Calculated properties

Within r²SCAN, Ni₄Be₃Si (space group Im3̄m, No. 229) is found to have a resistivity at 300 K of 13 μΩ cm.